Computed values

At the r²SCAN level, ScPd4Au3 (I4/mmm) shows a field gradient Vzz (Sc) of 0.07 ×10²¹ V/m², a field gradient's asymmetry (Sc) of 0.00, a quadrupole coupling size (Sc) of 0.390 MHz, a highest NQR line (Sc) of 0.083 MHz, a field gradient Vzz (Pd) of -5.24 ×10²¹ V/m² and a field gradient's asymmetry (Pd) of 0.30.

According to r²SCAN, SnGeSiO6 (P312) has a mean Bader charge (Sn) of 2.66 e, a mean Bader charge (Ge) of 2.59 e, a mean Bader charge (Si) of 3.33 e and a mean Bader charge (O) of -1.43 e.

At the r²SCAN level, Ca3LaRhO6 (R-3c, #167) shows an electron density of states mass of 14 m_e, an effective density of conduction states at 300 K of 1.3e+21 per cm³, a distance to the next conduction band of 0.00 eV, a hole mass of 3.3 m_e, a hole density of states mass of 6.8 m_e and an effective density of valence states at 300 K of 4.4e+20 per cm³.

According to r²SCAN, La3NiIr (C2/m, #12) has a states at Fermi level with spin-orbit coupling of 0.75 per eV per atom and a cohesive energy with spin-orbit coupling of 4.95 eV/atom.